AuAl$_2$ in Fm$\bar{3}$m, Os diffusion by exchange with a vacancy, on Al's site, paired with a vacancy of Al by DFT (r2SCAN) => Bader charge of Os in the lowest-energy configuration -2.28 e, magnetic moment of Os in the lowest-energy state 0 μB, defect relaxation volume in the ground state -4.0 Å3, shortest Os-Al distance in the lowest-energy state 2.59 Å, shortest Os-Au distance in the lowest-energy state 3.00 Å